ScVNO (11-20) (space group R3m), slab thickness = 4.5 Å | GGA-PBE (remark: doubtful) | electronic density of states near the Fermi level (within about 0.2 eV): 0.637 states/eV per atom
hexagonal close-packed iridium (0001), slab thickness = 11.1 Å | r²SCAN | electronic density of states near the Fermi level (within about 0.2 eV): 1.089 states/eV per atom